First-principles data

When butanal adsorbed on Ru(0001), with a quarter layer of O in hcp hollows (2×2) (coverage 0.99 per nm², intact) is calculated with r²SCAN+rVV10 (remark: not checked against measurements), the adsorption energy (negative if bound) is -1.43 eV.
We ran ωB97X-D3(BJ) on gaseous BCl2(StBu)⁻ (doublet, anion of: (tert-butanethiolato)dichloroborane) and found that its Hirshfeld charge on the B atom is -0.11 e, its Hirshfeld charge on each Cl atom is -0.25 e, its Hirshfeld charge on the tert-butanethiolato ligand is -0.37 e, its Hirshfeld spin population on the B atom is 0.58, its Hirshfeld spin population on each Cl atom is 0.10 and its Hirshfeld spin population on the tert-butanethiolato ligand is 0.21.